Q: What does DFT (r2SCAN) give for FePS (Pmn21)?
A: The plasma frequency is 1.47 eV, the Fermi velocity vF (rms) is 3.04 ×10⁵ m/s, the product of resistivity and mean free path is 72.9 ×10⁻¹⁶ Ω m², the lowest Drude plasma frequency is 0.71 eV, the maximum plasma frequency is 1.77 eV and the ρλ product along the best axis is 50.9 ×10⁻¹⁶ Ω m².

Task: estimate the DFT (r2SCAN) result for the 193Ir Mössbauer resonance in Ir₃Mg (Imm2, No. 44).
Answer: mean isomer shift δ with respect to metallic iridium 0.29 mm/s